* Zr6CO (R32): DFT-r2SCAN net spin moment 0.00 Bohr magnetons per atom